At the r2SCAN level, Ba<sub>3</sub>O<sub>4</sub>Pb (Cmmm, No. 65) shows a calculated smallest direct gap of 2.698 eV. At the HSE06+D3(BJ) level, C<sub>7</sub>H<sub>8</sub>N<sub>4</sub>Se (P2<sub>1</sub>, No. 4) shows a calculated smallest direct gap of 3.295 eV and a hole mass (harmonic mean over directions) of 4.071 m_e.